r²SCAN gives monoclinic GaVO4 (gallium vanadate) in C2/m, no. 12 a reciprocal of the direction-averaged inverse hole effective mass of 2.026 m0.

r²SCAN gives monoclinic Al3In2As2Sb3 in Cm, no. 8 a reciprocal of the direction-averaged inverse hole effective mass of 0.160 m0 and a mixing energy relative to In5As2Sb3 and Al5As2Sb3 in the Cm structure of 2.893 meV atom⁻¹.

r2SCAN+rVV10 gives monoclinic TiSn4S5Se5 in Cm, no. 8 a reciprocal of the direction-averaged inverse hole effective mass of 0.471 m0.

r2SCAN+D3(BJ)-ATM gives monoclinic ThZrTiO6 in Cm, no. 8 a reciprocal of the direction-averaged inverse hole effective mass of 1.588 m0.